First-principles data

With rev-vdW-DF2, we obtain for the band of the antisymmetric Si-H stretch of SiH3 bonded to Si (one mode per cell) at the reacting site before the step SiH3* → SiH* + H2(g) (at two bonded surface atoms (Si-SiH3 and Si-H)) on (110)-oriented silicon with hydrogen surface termination outside the reaction site (A_cell = 1.3 nm²) a mean internuclear distance r of the bonds taking part in the stretch of 1.499 Å.
With rev-vdW-DF2, we obtain for the band of the O-H stretch of weakly hydrogen-bonded OH bonded to Si (4 modes per cell) at the reacting site before the step O-H* + MoOCl4 → O-MoOCl3* + HCl on α-cristobalite SiO2(101) with 4.9 single silanols per nm² (1.6 nm² cell) a mean internuclear distance r of the bonds taking part in the stretch of 0.981 Å.